First-principles data

amorphous Si<sub>3</sub>N<sub>4</sub> surface with 4.3 NH<sub>2</sub> nm⁻² and 4.3 NH nm⁻², reaction N-H* + MoO2Cl2 → N-MoO2Cl* + HCl at a full inhibitor layer of CF3C2H4SH (bound by CF3C2H4SH + NH2* → C3H4SF3* + NH3; 3.4 per nm²), less one molecule per cell,, supercell area of 1.16 nm² | HSE06-D3(BJ)//r2SCAN+rVV10 (remark: not checked against measurements; a lower path may exist; its edge-sharing tetrahedra may be unusually reactive; one patch of a glass that a learned potential made; the reference layer relaxed to a lower form; the slab has a lower form) | transition-state energy relative to the separated reactants 0.00 eV | activation energy from the adsorbed state 0.91 eV
methylated amorphous SiO<sub>2</sub> with 2.8 × 10¹⁴ Si-CH<sub>3</sub>/cm² and 1.4 × 10¹⁴ OH/cm² (SiOCH model), reaction O-H* + Ru(tmm)(CO)3 → O-Ru(CO)3(tmm·H)* (Ru(tmm)(CO)3 = tricarbonyl(trimethylenemethane)ruthenium) at a full inhibitor layer of acetic acid (bound by AcOH + OH* → C2H3O2* + H2O; 0.7 per nm²), supercell area of 1.45 nm² | ωB97M-V//r2SCAN+rVV10 (remark: not checked against measurements; one patch of a glass that a learned potential made; the slab may have a lower form) | transition-state energy relative to the separated reactants 2.16 eV | activation energy from the adsorbed state 2.72 eV | E<sub>TS</sub>(inhibited) − E<sub>TS</sub>(uninhibited), each at its best site 1.52 eV | ΔE<sub>rxn</sub> (separated reactants → adsorbed products) 0.97 eV
clean Ru(0001), reaction TiI4 → TiI3* + I*, supercell area of 1.01 nm² | r2SCAN+rVV10 (remark: this method missed its lab check on barriers; a lower path may exist) | transition-state energy relative to the separated reactants -6.28 eV
hydroxylated m-HfO<sub>2</sub>(-111) (2.3 terminal OH/nm², 2.3 bridging OH/nm²), reaction aniline → NHPh* + H* (by N-H scission), supercell area of 1.31 nm² | ωB97M-V//r2SCAN+rVV10 (remark: r2SCAN+rVV10 missed its lab check on barriers; the reference surface relaxed to a lower form; the surface rearranged as it relaxed) | transition-state energy relative to the separated reactants -0.68 eV
clean W(110), reaction HfCl4 → HfCl3* + Cl* at a full inhibitor layer of benzaldehyde (bound by benzaldehyde → C7H5O* + ½ H2; 2.0 per nm²), supercell area of 1.48 nm² | rev-vdW-DF2//r2SCAN+rVV10 (remark: not checked against measurements; from a constrained structure, not a true saddle; the inhibitors move aside, over an unknown barrier) | transition-state energy relative to the separated reactants -1.18 eV | activation energy from the adsorbed state 0.05 eV | E<sub>TS</sub>(inhibited) − E<sub>TS</sub>(uninhibited), each at its best site 1.44 eV
pristine (100) surface of TiN, reaction [C5H7O2]* + Ru(C6H6)(chd) → [C5H7O2]Ru(C6H6)* + chd (Ru(C6H6)(chd) = (benzene)(1,3-cyclohexadiene)ruthenium) at a full inhibitor layer of acetylacetone (enol) (bound by Hacac → C5H7O2* + ½ H2; 3.4 per nm²), supercell area of 1.78 nm² | r2SCAN+rVV10 (remark: not checked against measurements; from a constrained structure, not a true saddle) | transition-state energy relative to the separated reactants 4.77 eV
amorphous Al<sub>2</sub>O<sub>3</sub> with 7.2 OH/nm², reaction [C2H5O]* + MoF6 → F* + [C2H5O]MoF5 at a full inhibitor layer of ethanol (bound by EtOH + OH* → C2H5O* + H2O; 5.4 per nm²), supercell area of 1.11 nm² | HSE06-D3(BJ)//r2SCAN+rVV10 (remark: not checked against measurements; a higher saddle may lie on the way; from a constrained structure, not a true saddle; one patch of a glass that a learned potential made; the slab has a lower form) | transition-state energy relative to the separated reactants -0.15 eV | activation energy from the adsorbed state 0.31 eV